Computed values

Crystal; Space group; Case; Functional; Result
Na2BeB2O5; C2/c, no. 15; for T = 300 K; r2SCAN; "size of cubic forces relative to harmonic forces in per cent for classical thermal motion 14; percent 4-phonon contribution to τ⁻¹ of heat-carrying phonons 20; tunnelling contribution as a percentage of thermal conductivity 15"
SrTiSi2O7; Cmcm, no. 63; for T = 300 K; r2SCAN; "median group velocity of heat-carrying phonons along the direction of highest thermal conductivity 2.9 km s⁻¹; τ_median of heat carriers along the axis of largest κ 1.9 ps"
ScInF6; R-3, no. 148; for T = 300 K; r2SCAN; "κ_lat 3.2 W/mK; κ_lat without phonon-isotope scattering 3.2 W/mK; lattice thermal conductivity at a crystallite size of 100 nm 2.8 W/mK; thermal diffusivity α (lattice only) 1.4 mm²/s; heat capacity at constant volume (Cv) 2.29 MJ/(m³ K); anharmonic phonon line width in % of frequency (heat-capacity-weighted average) 4.1"
CaMg3O4; Pmmm, no. 47; -; r2SCAN; "rms displacement u_rms of Ca along [100] at T = 298 K 0.061 Å; square root of the b-axis mean-square displacement of Ca at 298 K 0.057 Å; Ca c-axis RMS displacement at 298 K 0.061 Å; rms displacement u_rms of Mg along [100] at T = 298 K 0.069 Å; square root of the b-axis mean-square displacement of Mg at 298 K 0.076 Å; Mg c-axis RMS displacement at 298 K 0.070 Å"